First-principles data

Calculations on a polar o-phase (Pca21) ZrO2 (110) film with 8 layers of metal ions and vacuum on both sides (peroxide-type oxygen adsorption on both sides, 1 O per side per 37 Å² cell, polar c-axis) with r2SCAN+rVV10 (remark: not checked against measurements; rough) yield an energy of a triplet state above the singlet of 3.5 eV. Calculations on the surface reaction AlH(CH3)2F(ads) + RhF5(ads) → Rh(CH3)F5(ads) + AlH(CH3)F(ads) on Al/Rh-terminated RhAl(110) with optB88-vdW//rev-vdW-DF2 (remark: this method puts whole depositions too far uphill; a pose with a barely broken bond is lower) yield a reaction energy (each species adsorbed separately) of 0.89 eV. Calculations on an O monovacancy adjacent to a B substitutional on Si in sinoite (disilicon dinitride oxide) (charge 0, spin 1/2, about C1 symmetry, nucleus: N with 3 Si at 1.71 to 1.74 Å, 1.74 Å from the atom with the most spin) with HSE06 hybrid DFT yield an isotropic ¹⁴N hyperfine coupling a of 30.7 MHz, an axial ¹⁴N hyperfine coupling b (A∥ = a + 2b) of 3.30 MHz, a quadrupole coupling eQVzz/h of ¹⁴N of -2.23 MHz, a field-gradient asymmetry η of 0.17, a net spin on the atom (in its Voronoi cell) of 0.068 electrons and a net s spin on the atom (in its PAW sphere) of 0.010 electrons. Calculations on adsorbed CH3C(N)NCHO on Cu(111) with optB88-vdW//rev-vdW-DF2 (remark: the same calculation in rev-vdW-DF2 missed its lab check) yield a formation energy (against CH4(g), NH3(g), H2O(g) and H2(g)) of 4.30 eV. Calculations on the gas-phase dissociative electron attachment e⁻ + Ni(NMe2)2 → Ni(NMe2) + NMe2⁻ with B2GP-PLYP-D3(BJ)//ωB97X-D3(BJ) (remark: not checked against measurements; a ground state's spin is unsure; spin-contaminated; an electronic state is unsure) yield a thermochemical threshold energy at 0 K of 2.83 eV. With r2SCAN+rVV10, we obtain for HfO2, polar orthorhombic phase (Pca21) ((011) film, biaxial in-plane strain of -2%) a mean Born effective charge of Hf of 5.21 e and a mean Born effective charge of O of -2.61 e. Calculations on Al-doped antipolar orthorhombic Pbca Hf0.5Zr0.5O2 with 6.25% Al on the cation sites and 1.56% charge-compensating O vacancies on the O sites (epitaxial constraint: polar phase (001), biaxial strain -2%, orientation of lowest energy for this phase, 1 SQS, Hf15Zr15Al2O63) with DFT-LDA (remark: not checked against measurements) yield a shortest edge of the pseudocubic cell of 4.878 Å, a middle edge of the pseudocubic cell of 5.075 Å and a longest edge of the pseudocubic cell of 5.176 Å. Calculations on the aqueous conversion of [Ge(H3SiO4)(OH)3] (tetrahedral, singlet, ligand bound by 1 O, protonated at O ×3) to [Ge(H3SiO4)(OH)3(H2O)] (trigonal bipyramidal, singlet, ligand bound by 1 O, protonated at O ×3) (balanced by liquid water; ligand, in any protonation state: silicate) with PBE0-D3(BJ)/SMD//B3LYP-D4 with no outer waters (remark: not checked against measurements) yield a standard Gibbs energy change at 25 °C of 23.1 kJ/mol. With ωB97M-V/C-PCM//B3LYP-D4, we obtain for HF2⁻ attack on an Al(OH)2(H2O)-NHAl(OH)2(H2O) cluster representing AlN with Al–N bond rupture in aqueous medium (extra explicit waters: 3, etchant: 1 M, path: new group binds to the metal first) (remark: this method missed its lab check; the metal has fewer neighbors than in many solids, so may react far more easily than its film; the metal may hold too few waters; ωB97M-V's barriers on metals are below measured ones; forms with a further bridge, which can be much lower, were left out) a Gibbs energy barrier at 25 °C (largest rise from the reactants or any minimum reached first) of 48.6 kJ/mol and a log10 of the Eyring rate per bond in s⁻¹ (25 °C, 1 mol/L of etchant) of 4.3. With harmonic transition-state theory on optB88-vdW//rev-vdW-DF2, we obtain for the reaction O2* → 2 O* on Mo/Si-terminated tetragonal MoSi2(110) (remark: the same calculation in rev-vdW-DF2 missed its lab check on barriers; it probably has a faster way to split; the saddle is mainly another motion than the bond's breaking) a log10 of the forward rate constant in s⁻¹ (200 °C) of 11.7, a log10 of the forward rate constant in s⁻¹ (300 °C) of 11.9, a log10 of the forward rate constant in s⁻¹ (400 °C) of 12.0, a log10 of the backward rate constant in s⁻¹ (300 °C, per site at unit coverages) of -24.2 and a log10 of the reaction probability per collision from the gas (300 °C) of 0.0. With HSE06 ΔSCF, we obtain for a Si atom (bonded to 2 O at 1.62 to 1.76 Å with an angle of 102°; 3.4 Å from the defect's centre; 2.4 Å into the amorphous SiO2 from the interface) at interstitial Hf (charge 0; 1.1 Å into the amorphous SiO2 from the interface) in a stack of m-phase HfO2(001) on an amorphous SiO2 layer (remark: atoms' shifts narrowly missed their lab check; one small model of the interface; includes a wider rearrangement of the stack; atoms move off their sites; the frozen core made Si's shifts 12% too large in test molecules) a core-level Si 2p binding-energy shift (relative to the same atom without the defect) of -1.30 eV. Calculations on COH adsorbed on the Ni/Si-terminated NiSi(111) surface with rev-vdW-DF2 (remark: this method missed its lab check) yield a formation energy (against CH4(g), H2O(g) and H2(g)) of 2.03 eV.